compound  symmetry  case  theory  result
CdCu3O4  R3m  -  PBEsol+DMFT  largest lasting magnetic moment of any d shell in the paramagnetic regime 0.941 μ_B; largest equal-time local magnetic moment of any d shell 0.976 μ_B
WC-type niobium nitride  -  at p = 7.5 GPa  PBEsol+DMFT  largest lasting magnetic moment of any d shell in the paramagnetic regime 0.038 μ_B; largest equal-time local magnetic moment of any d shell 1.567 μ_B; quasiparticle mass enhancement factor m*/m_b 1.074